Computed values

1. Ti$_4$IrNi$_3$Si$_4$ (Pm), neutral antisite Ir on the Ni sublattice (site 3 of 3), 24-atom host supercell, chemical potentials taken from the elemental phases: r²SCAN formation energy -0.41 eV
2. Mg2AgZn (Fm-3m), neutral Mg-on-Zn antisite, 32-atom cell, from the pure elements: r²SCAN formation energy 0.20 eV